Task: estimate the BEEF-vdW result for Nb2CrRuN2 (P4mm).
Answer: N(E) within ~0.2 eV of EF 0.743 states/eV per atom

Task: estimate the vdW-DF2 result for NiSn (P63/mmc, no. 194).
Answer: N(E) within ~0.2 eV of EF 0.528 states/eV per atom and ⟨vF⟩ 6.955 10⁵ m/s

Task: estimate the DFT-PBEsol result for Co3Cu (P4/mmm, no. 123).
Answer: N(E) within ~0.2 eV of EF 1.081 states/eV per atom, ⟨vF⟩ 2.882 10⁵ m/s, DOS spin polarization near EF -71.41 %, G_Hill 92.83 GPa, E_VRH 243.4 GPa and single-crystal elastic constant C11 360.5 GPa

Q: What does DFT (LDA) give for the (010) surface of Sc3SiSe2 (C2/c) (5.7 Å film)?
A: The N(E) within ~0.2 eV of EF is 0.611 states/eV per atom.

Q: What does DFT-r2SCAN give for the (10-10) surface plane of Ti5Co7 (P-3m1, no. 164) (8.2 Å thick layer) (remark: doubtful)?
A: The N(E) within ~0.2 eV of EF is 1.081 states/eV per atom, the DOS spin polarization near EF is -40.46 % and the highest spin moment of any atom is 1.697 μ_B.

Q: What does DFT-HSE06 give for the (10-10) surface of Fe3Co2Pt (P-3m1) (7.0 Å film)?
A: The N(E) within ~0.2 eV of EF is 0.261 states/eV per atom and the DOS spin polarization near EF is 5.79 %.

Task: estimate the r²SCAN+SOC result for Sc2ZrN2 (R-3m, no. 166).
Answer: N(E) within ~0.2 eV of EF 0.485 states/eV per atom

Q: What does DFT-r2SCAN give for the (10-10) surface of Ti2InN (P63/mmc) (10.6 Å film)?
A: The N(E) within ~0.2 eV of EF is 0.833 states/eV per atom.

Q: What does r²SCAN+SOC give for the (010) surface of Co3Si (Cmcm) (3.7 Å film)?
A: The N(E) within ~0.2 eV of EF is 0.593 states/eV per atom, the highest spin moment of any atom is 1.906 μ_B and the largest absolute orbital contribution to an atom's magnetic moment is 0.078 μ_B.

Q: What does DFT-r2SCAN give for the (010) surface plane of CaPtSi (Pnma, no. 62) (8.7 Å thick layer)?
A: The N(E) within ~0.2 eV of EF is 0.421 states/eV per atom.

Q: What does DFT-PBEsol give for the (010) surface plane of Sc2Fe2CSn2 (C2/m, no. 12) (5.1 Å thick layer)?
A: The N(E) within ~0.2 eV of EF is 0.753 states/eV per atom, the DOS spin polarization near EF is -21.12 % and the highest spin moment of any atom is 1.358 μ_B.

Task: estimate the SOGGA result for a film, in (0001) orientation, of Mg2Sc3Pd4 (~9 Å thick, indexed on the ordered crystal's axes, outermost Sc replaced by Y).
Answer: N(E) within ~0.2 eV of EF 0.707 states/eV per atom

Task: estimate the DFT-HSE06 result for the (001) surface plane of Ag2ZnF5 (Cmcm, no. 63) (5.3 Å thick layer).
Answer: N(E) within ~0.2 eV of EF 0.410 states/eV per atom

Task: estimate the DFT-PBEsol result for the (100) surface plane of CaAu2GaAl (I-4m2, no. 119) (8.3 Å thick layer).
Answer: N(E) within ~0.2 eV of EF 0.578 states/eV per atom

Task: estimate the HISS+SOC result for the (010) surface plane of TaNb2Mo3 (Cmmm, no. 65) (4.6 Å thick layer).
Answer: N(E) within ~0.2 eV of EF 0.893 states/eV per atom

Task: estimate the r²SCAN+SOC result for In2Se (indium(I) selenide) (P63/mmc, no. 194).
Answer: N(E) within ~0.2 eV of EF 0.301 states/eV per atom